Task: estimate the r2SCAN meta-GGA result for a Zn atom (bonded to 4 O; 2.45 Å from the defect) at interstitial H (charge +1; as a hydroxyl; nearest metals Zn at 2.4 Å, Zn at 2.4 Å, Zn at 2.4 Å, Zn at 2.5 Å and Zn at 2.5 Å) in amorphous In-Zn oxide (In:Zn = 1:5) (remark: such values missed their lab check; a learned potential made the glass).
Answer: quadrupole coupling C_Q of ⁶⁷Zn 7.7 MHz and field-gradient asymmetry η 0.55